DFT results

When ordered Cd0.5Zn0.5Te [#160] (biaxially strained by +1% in the (0001) plane) is calculated with PBE, the lattice strain perpendicular to the (0001) planes is -0.634 %.
We ran PBE on LiNbS3 [#161] (biaxially strained by +1.5% in the (0001) plane) and found that its lattice strain perpendicular to the (0001) planes is -1.113 %.